When MnAl (τ, P4/mmm) is measured, the ordered moment is 1.94 μB (for Mn). Calculations on τ-manganese aluminum with r²SCAN+rVV10 yield a density of states within about 0.4 eV of the Fermi level of 0.522 states/eV per atom, a spin polarisation near the Fermi level of -40.11 % and a largest spin moment on one atom of 2.787 μB.

Calculations on Ge_As in Ba4As [Pm-3m, cubic] (12.5% Ge substitution) with HSE06 yield a density of states within about 0.4 eV of the Fermi level of 0.863 states/eV per atom.